Calculated properties

rhombohedral TlTaF6 (R-3) / TM (remark: doubtful) / electron effective mass m*: 3.16 m0
tetragonal MgInGaTe4 (I-4) / hybrid DFT (HSE06) / electron effective mass m*: 0.17 m0
rhombohedral Cu2TeBr6 (R-3) / r²SCAN+D3(BJ) / electron effective mass m*: 0.62 m0
monoclinic Al2B2AsBi3 (C2) / hybrid DFT (HSE06) / electron effective mass m*: 0.09 m0
triclinic K2SeSO5 (P1) / DFT (r2SCAN) (remark: doubtful) / electron effective mass m*: 3.44 m0
BaSrTiTe4 (P21/m) / DFT (PBEsol) / electron effective mass m*: 1.01 m0
orthorhombic SnGe2SiO8 (Immm) / DFT (PBEsol) / electron effective mass m*: 0.26 m0
Be2Zn2Se3S (Cm) / r²SCAN+D3(BJ)-ATM (remark: doubtful) / electron effective mass m*: 0.49 m0
monoclinic Li2LuBiTe4 (P2/m) / HISS+SOC (remark: doubtful) / electron effective mass m*: 0.41 m0
triclinic MgCdZn4Se4STe (P1) / DFT (LDA) / electron effective mass m*: 0.10 m0
rhombohedral YGaO3 (R32) / hybrid DFT (HSE06) / electron effective mass m*: 0.37 m0
monoclinic Mg3O2Se (Cc) / mBJ / electron effective mass m*: 0.33 m0
LiGeP (R3m) / DFT (r2SCAN) / electron effective mass m*: 0.31 m0
La2ZnPtO6 (R-3) / DFT (PBEsol) / electron effective mass m*: 1.45 m0
InGaAlP3 (P3m1) / DFT (r2SCAN) / electron effective mass m*: 0.15 m0
NaRbK2OI2 (I4mm) / DFT (LDA) / electron effective mass m*: 0.31 m0
tetragonal MgTl2SiSe4 (I-42m) / DFT (r2SCAN) / electron effective mass m*: 0.31 m0
orthorhombic Zn2SiO4 (Cmc21) / r²SCAN+D4 / electron effective mass m*: 0.30 m0
monoclinic K3Na3O2S (Cm) / DFT (r2SCAN) / electron effective mass m*: 0.37 m0
RbIF6 (R-3m) / DFT (PBEsol) (remark: doubtful) / electron effective mass m*: 4.52 m0
tetragonal ordered Ga0.2Al0.8N (I4/m) / WC / electron effective mass m*: 0.52 m0
Ba3AsCl3 (Pm-3m) / DFT (PBEsol) (remark: doubtful: two programs disagree under PBEsol) / electron effective mass m*: 0.38 m0
cubic Ba2AlTaO6 (Fm-3m) / DFT (r2SCAN) / electron effective mass m*: 0.92 m0
TiSn3S8 (R-3m) / DFT (PBEsol) / electron effective mass m*: 0.58 m0